DFT results

Within r2SCAN, GaMgAgSe3(51-2) in Cm, no. 8 is found to have a surface formation energy of 0.41 J m-2. Cu6BaAs2(001) in P4/mmm, no. 123 (alternate slab termination) was studied in r2SCAN, where its surface formation energy equals 0.96 J m-2. terbium manganite(121) in Pnma, no. 62 was studied in r2SCAN, where its surface formation energy equals 1.31 J m-2. Within r2SCAN, barium metaniobate(100) in Pmma, no. 51 is found to have a surface formation energy of 0.82 J m-2. Within r2SCAN, WSr2O5(102) in Pnma, no. 62 is found to have a surface formation energy of 0.79 J m-2. Within RPBE, NiGeSb(10-1) in P21/c, no. 14 (treated as non-magnetic) is found to have a surface formation energy of 0.57 J m-2. Within r2SCAN, TiRb2Si6O15(111) in Cc, no. 9 (remark: may be polar) is found to have a surface formation energy of 1.35 J m-2. YIG(110) in Ia-3d, no. 230 was studied in r2SCAN+U, where its surface formation energy equals 1.86 J m-2. ScLaSe3(001) in Pnma, no. 62 was studied in r2SCAN+rVV10, where its surface formation energy equals 0.63 J m-2. Within r2SCAN, cerium dodecaboride(311) in Fm-3m, no. 225 is found to have a surface formation energy of 2.83 J m-2. Within r2SCAN+rVV10, chalcopyrite-type CuPN2(111) (remark: may be polar) is found to have a surface formation energy of 1.99 J m-2. Within r2SCAN, the (010) surface of Mg3Nb2O8 in C2/m is found to have a surface formation energy of 0.88 J m-2. The (100) surface of Si2BP in I-42d was studied in r2SCAN, where its surface formation energy equals 1.73 J m-2. Within r2SCAN, Hf3ScN(111) in Pm-3m, no. 221 is found to have a surface formation energy of 1.75 J m-2. Within r2SCAN, the (210) surface of ZrNbP in Pnma is found to have a surface formation energy of 2.00 J m-2. Within r2SCAN, Ta12Gd3LaO36(010) in Cm, no. 8 is found to have a surface formation energy of 1.19 J m-2.